Calculated properties

near-interface C_O in an a-Al₂O₃/a-InGaZnO₄ stack, 0.1 Å into the amorphous InGaZnO4 from interface 2 by r²SCAN (remark: one site in one model; a metastable level in HSE06; the glass itself may hold the carrier; the same calculation in HSE06 missed its lab check) => transition level above valence band of amorphous InGaZnO4 (+1/0) 1.32 eV
carbon on the oxygen site with added hydrogen near the interface of a-SiO₂ on a-InGaZnO₄, 2.2 Å into the amorphous InGaZnO4 from interface 2 by HSE (remark: one site in one model; one charge is only metastable; the passivant doesn't stay bonded at the defect; includes a wider rearrangement of the stack; an unsure charge correction; this method missed its lab check) => transition level above valence band of amorphous InGaZnO4 (+5/+4) 4.19 eV